First-principles data

formula	space group	case	method	energy relative to the unstrained structure [meV atom⁻¹]	σ (uniaxial, tension positive) [GPa]
melilite-type Sr2MgGe2O7	-	[001] axis strained uniaxially by -0.5%	DFT-PBEsol	0.169	-0.545
SnWO5	Cc, No. 9	[010] axis strained uniaxially by -3%	PET-OMat-S (machine-learned potential)	3.700	-3.252
SnGeSi6	P-42m, No. 111	[110] axis strained uniaxially by +2.25%	DFT-PBE	4.526	2.857
Ta10Ge3Si3	Fmm2, No. 42	[001] axis strained uniaxially by +3%	PET-OMat-S (machine-learned potential)	13.59	8.689